Computed values

clean Mo(100) surface after addition of 7.6 F/nm², recoil ejection of MoF from the surface, kick along the outward normal to the group MoF as a whole with ligands that it shared with its neighbours, which has 8 Mo-Mo and 1 F-Mo bonds to the surface and whose Mo lies 1.60 Å below the highest atom, 0.79 nm² cell at 0 K by r²SCAN molecular dynamics (remark: not checked against measurements) → estimated outward kinetic energy of the ejected MoF after a recoil of 7.767 eV 0.36 eV, estimated outward kinetic energy of the ejected MoF after a recoil of 10.13 eV 2.78 eV